[r²SCAN] tetragonal GeSi3 (P-4m2, No. 115), Li atom occupying a Ge lattice site, alloy with ordered site occupancies (remark: the spin is unsure; this charge state isn't settled): Li local moment for q = 0 (PAW sphere) = 0.04 μB